DFT results

CoAl (cobalt monoaluminide) (Pm3̄m, No. 221), isolated [100] nanowire with a diameter of 1.74 nm, made, 60 atoms per repeat, as Al30Co30; PBEsol; mean bond-length relaxation (d_relaxed − d_ideal)/d_ideal from the ideal cut: -0.3 %; greatest width of the nanowire between atomic centres: 17.0 Å
WC (tungsten monocarbide) (P6̄m2, No. 187), isolated [101̄0] nanowire with a diameter of 0.65 nm, made, 16 atoms per repeat, as W8C8; r2SCAN (remark: magnetic here, unlike the bulk, perhaps spuriously); mean bond-length relaxation (d_relaxed − d_ideal)/d_ideal from the ideal cut: -3.8 %; greatest width of the nanowire between atomic centres: 5.6 Å
RuAl (Pm-3m), free-standing 1.17 nm diameter [100] nanowire, 24 atoms per repeat, as Al12Ru12; r2SCAN (remark: magnetic here, unlike the bulk, perhaps spuriously); mean bond-length relaxation (d_relaxed − d_ideal)/d_ideal from the ideal cut: -1.2 %; greatest width of the nanowire between atomic centres: 11.4 Å
Mo (Im-3m), free-standing 0.86 nm diameter [111] nanowire, 10 atoms per repeat; r2SCAN (remark: magnetic here, unlike the bulk, perhaps spuriously); mean bond-length relaxation (d_relaxed − d_ideal)/d_ideal from the ideal cut: -2.9 %; greatest width of the nanowire between atomic centres: 7.3 Å
Nb (columbium) (Im3̄m, No. 229), isolated [110] nanowire with a diameter of 0.63 nm, made, 8 atoms per repeat; r2SCAN; mean bond-length relaxation (d_relaxed − d_ideal)/d_ideal from the ideal cut: -5.4 %; greatest width of the nanowire between atomic centres: 4.8 Å
MoSi₂ (moly disilicide) (I4/mmm, No. 139), isolated [100] nanowire with a diameter of 1.65 nm, made, 51 atoms per repeat, as Mo17Si34; r2SCAN (remark: magnetic here, unlike the bulk, perhaps spuriously); mean bond-length relaxation (d_relaxed − d_ideal)/d_ideal from the ideal cut: -0.9 %; greatest width of the nanowire between atomic centres: 15.8 Å
Ni₂Si (dinickel silicide) (Pnma, No. 62), isolated [010] nanowire with a diameter of 0.57 nm, made, 9 atoms per repeat, as Ni6Si3; r2SCAN; mean bond-length relaxation (d_relaxed − d_ideal)/d_ideal from the ideal cut: -3.4 %; greatest width of the nanowire between atomic centres: 4.5 Å
Pt (Fm-3m), free-standing 0.44 nm diameter [111] nanowire, 7 atoms per repeat; PBEsol; mean bond-length relaxation (d_relaxed − d_ideal)/d_ideal from the ideal cut: -4.2 %; greatest width of the nanowire between atomic centres: 3.0 Å
Ag (Fm-3m), free-standing 0.55 nm diameter [110] nanowire, 4 atoms per repeat; r2SCAN; mean bond-length relaxation (d_relaxed − d_ideal)/d_ideal from the ideal cut: -1.1 %; greatest width of the nanowire between atomic centres: 3.4 Å
WSi₂ (tungsten silicide) (I4/mmm, No. 139), isolated [001] nanowire with a diameter of 0.63 nm, made, 18 atoms per repeat, as W6Si12; r2SCAN; mean bond-length relaxation (d_relaxed − d_ideal)/d_ideal from the ideal cut: -1.6 %; greatest width of the nanowire between atomic centres: 5.1 Å
W (wolfram) (Im3̄m, No. 229), isolated [110] nanowire with a diameter of 1.04 nm, made, 24 atoms per repeat; r2SCAN (remark: magnetic here, unlike the bulk, perhaps spuriously); mean bond-length relaxation (d_relaxed − d_ideal)/d_ideal from the ideal cut: -2.5 %; greatest width of the nanowire between atomic centres: 9.4 Å
Ta (elemental tantalum) (Im3̄m, No. 229), isolated [111] nanowire with a diameter of 1.24 nm, made, 19 atoms per repeat; r2SCAN (remark: magnetic here, unlike the bulk, perhaps spuriously); mean bond-length relaxation (d_relaxed − d_ideal)/d_ideal from the ideal cut: -2.2 %; greatest width of the nanowire between atomic centres: 10.3 Å